First-principles data

Task: estimate the rev-vdW-DF2 result for the elementary step Co(CH2CHCH2)(CO)2* → Co(CO)2* + CH2CHCH2* on CoSi2(110) with mixed Co/Si termination (remark: the barrier may be too low, as DFT didn't follow the whole path).
Answer: d_TS(Co-C), breaking bond 2.78 Å, absolute value of the transition-state imaginary frequency, frozen slab 54 cm⁻¹, transition-state net Bader charge of the adsorbate -0.78 e and ZPE difference between transition state and initial state -0.03 eV